[r²SCAN] 2-fold supercell of the Σ5(210) copper grain boundary with one atom removed from the most crowded site: ΔE_seg per defect = -1.04 eV, grain-boundary energy γGB = 1.08 J/m², grain boundary excess volume = 0.302 angstrom, area-specific resistance = 0.175 fΩ m²
[PET-MAD (a learned potential)] Cu Σ17(530) GB with interstitial C at site 1: ΔE_seg per defect = -0.57 eV, grain-boundary energy γGB = 0.66 J/m², grain boundary excess volume = 0.338 angstrom
[r2SCAN (VASP, on a learned potential's structure, cutoff ev: 450, mesh ang: 32, semicore: True)] Rh Σ5(210) GB with interstitial B (site 1) and substitutional P (large-volume site): ΔE_seg per defect = -1.26 eV
[PET-MAD (a learned potential)] configuration 2 of the (110) twist grain boundary (Σ = 3) of Cu with S inserted in cavity 3 and the tight lattice site left vacant: ΔE_seg per defect = -0.84 eV, grain boundary excess volume = 0.820 angstrom
[r²SCAN] a (10-11) grain boundary in Ru with C in hole 2: ΔE_seg per defect = -0.73 eV, grain-boundary energy γGB = -0.31 J/m², grain boundary excess volume = 0.479 angstrom, area-specific resistance = 0.744 fΩ m²
[PET-MAD (a learned potential, grain ang: 18, relaxed ang: 12)] Σ13(510) W grain boundary with P at interstitial site 3: ΔE_seg per defect = -2.05 eV, grain-boundary energy γGB = 0.92 J/m², grain boundary excess volume = 0.757 angstrom
[PET-MAD (a learned potential)] Σ = 5 (210) coincidence-site-lattice boundary in Cu with O occupying interstitial void 2 in a 2-fold cell: ΔE_seg per defect = -1.02 eV, grain-boundary energy γGB = 0.4 J/m², grain boundary excess volume = 0.600 angstrom
[r2SCAN (our DFT code, on a learned potential's structure, cutoff ev: 650, mesh ang: 32)] Ru (10-11) GB with O_i at site 1 in a 2× cell: ΔE_seg per defect = -0.73 eV
[r²SCAN] a Σ27(552) grain boundary in Mo with S for its tight atom: ΔE_seg per defect = -2.66 eV, grain boundary excess volume = 0.651 angstrom
[r²SCAN] second variant of the (11-24) grain boundary in ruthenium with both its loosely packed atom and its tightly packed atom missing: ΔE_seg per defect = -1.44 eV, grain-boundary energy γGB = 3.437 J/m², grain boundary excess volume = 0.682 angstrom
[r²SCAN] Σ11(113) GB in Ir with substitutional P at the compressed site: ΔE_seg per defect = -1.46 eV, grain boundary excess volume = 1.11 angstrom
[r²SCAN] (10-14) ruthenium grain boundary (form 2) containing an interstitial sulfur impurity at position 3: ΔE_seg per defect = -2.83 eV, grain-boundary energy γGB = 0.28 J/m², grain boundary excess volume = 0.568 angstrom, area-specific resistance = 0.603 fΩ m²
[r2SCAN (our DFT code, mesh ang: 48)] Co Σ5(100) twist GB with interstitial F at site 3 and with N and B substituted at the loose and tight sites respectively: ΔE_seg per defect = -1.32 eV
[HSE06 (our DFT code, on a learned potential's structure, mesh ang: 24)] a Σ3(112) grain boundary in W with Si for its tight atom: ΔE_seg per defect = -0.38 eV, grain-boundary energy γGB = 0.48 J/m²
[LDA (VASP, mesh ang: 32)] Co Σ19(331) GB with interstitial N at site 1 in a 2-fold supercell: ΔE_seg per defect = -0.0100 eV
[PET-MAD (a learned potential)] Σ9(114) grain boundary in Mo with O at interstitial site 1 and C at interstitial site 3: ΔE_seg per defect = -1.86 eV, grain-boundary energy γGB = -0.97 J/m², grain boundary excess volume = 0.698 angstrom